hexagonal lithium iron arsenide (LiFeAs) [P6̄2m, hexagonal] was studied in DFT (PBE), where its highest magnetic moment on any atom equals 2.21 Bohr magnetons, its μ0M equals 0.00 T, its magnitude of the spin polarization at the Fermi level equals 0.0 % and its min(E_non-FM) − EFM equals -121 meV per magnetic atom.
Experimentally, NaBF4 (phase not stated) has a density of 2.47 g/cm³ (298 K, orthorhombic crystals). Within DFT (PBE), cubic NaBF₄ [F4̄3m, cubic] is found to have a ρ of 1.99 g cm⁻³ and a cohesive energy per atom of 4.83 eV/atom.